DFT results

compound  space group  system  theory  remark  ionization potential [eV]  experiment
α-HfNCl  -  freestanding sheet, number of layers: 1  HSE03  -  6.76  -
Sr2SbPSe6  -  freestanding sheet  PBEsol  doubtful  6.13  -
CaCd2P2  P-3m1  (11-20) surface, 4.3 Å film  PBE  -  4.69  -
CdZnSeTe  R3m, No. 160  (11-20) facet, d_slab = 8.6 Å  rev-vdW-DF2+U  -  5.70  -
ordered GaP0.5Sb0.5  R3m, No. 160  (11-20) facet, d_slab = 8.1 Å  LDA  -  5.04  -
theophrastite (H2NiO2)  -  freestanding sheet, 3-layer-thick film  rev-vdW-DF2  -  2.60  -
AlAs  -  thin film exposing the (110) face, around 14 Å in thickness  PBEsol  -  5.36  -
ZrPt3Se8  -  freestanding sheet  HSE06@PBE  -  5.75  -
In3AlGa2P3As3  Cm, No. 8  (0 1 0) facet, d_slab = 18.3 Å  r²SCAN+D3(BJ)  -  5.09  -
Na2LiGa3S3Se3  P31m, No. 157  (10-10) facet, d_slab = 11.1 Å  PBE  doubtful: the cells may differ in a second way, such as a distortion that only some of them made, so their differences needn't come from the stated change  6.02  -
SrCaSTe  R3m, No. 160  (11-20) facet, d_slab = 11.0 Å  PBEsol  -  4.24  -
molybdomenite (PbSeO3)  -  freestanding sheet, 2-layer-thick film  HSE06@PBE  -  6.75  -
LiSr2ReO6  I4/m  (100) surface, 8.3 Å film  PBEsol  -  5.45  -
B2 KCl  Pm-3m, No. 221  (1 1 0) facet, d_slab = 15.9 Å  PBE0@PBE  -  6.96  KCl (phase not stated): ionisation energy = 8.6 eV (valence band below vacuum level, electron absorption)
ordered AlSe0.5S0.5  R3m, No. 160  freestanding sheet, 2-layer-thick film  PBE+D3(BJ)  doubtful  5.75  -
MgZnO2  Pmc21  (010) surface, 5.6 Å film  optB88-vdW  -  5.32  -